Simulation summary

DFT-HSE06 predicts that interstitial H near the Ge(111)/GeO2 interface (6.2 Å into the Ge from interface 1, bonded to 2 Ge at charge +1, bonded to 1 Ge at charge -1) (remark: one site in one model; a metastable level; this method missed its lab check) has a trap energy ET − EV for the +1/0 transition, referenced to the Ge valence band of 0.51 eV, an E_CBM(Ge) − ε(+1/0) of 0.16 eV, a +1/0 CTL referenced to the VBM of amorphous GeO2 of 3.76 eV, a conduction band minimum of amorphous GeO2 minus the (+1/0) charge transition level of 1.43 eV, a trap energy ET − EV for the 0/-1 transition, referenced to the Ge valence band of 0.13 eV and an E_CBM(Ge) − ε(0/-1) of 0.54 eV.
HISS predicts that a near-interfacial V_Ge center in an Al2O3-on-Ge(001) stack (4.7 Å into the Ge from interface 1, the upper (001) face of Ge against Al2O3, at a site bonded to 4 Ge) (remark: one site in one model; a metastable level in HSE06; not converged with the cell's size; the same calculation in HSE06 missed its lab check) has a trap energy ET − EV for the 0/-1 transition, referenced to the Ge valence band of 0.23 eV and a trap energy ET − EV for the -1/-2 transition, referenced to the Ge valence band of 0.02 eV.